Computed values

Q: What does r²SCAN give for a neutral Sb-on-Ga antisite (next to 3 As and 3 Sb) in In4Ga3As2Sb5 in P1 (28-atom cell)?
A: The near-Fermi-level density of states (DOS, window half-width ≈ 0.4 eV) is 0.478 states/eV per atom.

Task: estimate the HISS result for a two-dimensional (2D) nanosheet of IrNi₃Se₈.
Answer: near-Fermi-level density of states (DOS, window half-width ≈ 0.4 eV) 0.311 states/eV per atom

Q: What does SOGGA give for CaCu₇O₁₂ in Im-3, no. 204?
A: The near-Fermi-level density of states (DOS, window half-width ≈ 0.4 eV) is 0.597 states/eV per atom.

Task: estimate the r2SCAN+rVV10 result for Si substituting for Ge in Sc3NiGa3Ge2 in P31m (1 in 6).
Answer: near-Fermi-level density of states (DOS, window half-width ≈ 0.4 eV) 0.448 states/eV per atom

Task: estimate the HSE result for substitutional In on the Ge site (9-fold site) in Y₅Ge₃ in Fmmm, no. 69 (1 in 12).
Answer: near-Fermi-level density of states (DOS, window half-width ≈ 0.4 eV) 0.690 states/eV per atom

Q: What does r²SCAN give for Fe substituting for Ti in Ti3Pt in Pm-3n (1 in 24) (remark: doubtful: the cells may be in different spin or electronic states, so their differences needn't come from the stated change)?
A: The near-Fermi-level density of states (DOS, window half-width ≈ 0.4 eV) is 0.908 states/eV per atom.

Q: What does WC give for YZrCo₂ in P4/mmm, no. 123?
A: The near-Fermi-level density of states (DOS, window half-width ≈ 0.4 eV) is 0.747 states/eV per atom, the spin polarization P close to the Fermi level is 3.36 % and the maximum atom-resolved spin moment is 0.855 μ_B.

Task: estimate the HSE result for Pd substituting for Pt (site 2 of 2) in La3IrPt2 in C2/m (1 in 12).
Answer: near-Fermi-level density of states (DOS, window half-width ≈ 0.4 eV) 0.484 states/eV per atom

Q: What does GAM give for Ga₂SiO in Fdd2, no. 43?
A: The near-Fermi-level density of states (DOS, window half-width ≈ 0.4 eV) is 0.095 states/eV per atom.

Q: What does HSE03 give for substitutional Al on the Mg site (12-fold site) in SrMg₆Zn₄ in P-6m2, no. 187 (1 in 18)?
A: The near-Fermi-level density of states (DOS, window half-width ≈ 0.4 eV) is 0.335 states/eV per atom.

Task: estimate the GGA-PBEsol result for a neutral Al-on-Ga antisite (site 4 of 4) in Ga2Al2N3As in Cm (32-atom cell) (remark: doubtful: it relaxed to a cell whose proportions differ from the given one's by over 8%).
Answer: near-Fermi-level density of states (DOS, window half-width ≈ 0.4 eV) 0.061 states/eV per atom

Q: What does BEEF-vdW give for Cd substituting for Al (14-fold site) in ScTiNi4Al2 in P4/mmm (1 in 8)?
A: The near-Fermi-level density of states (DOS, window half-width ≈ 0.4 eV) is 0.689 states/eV per atom.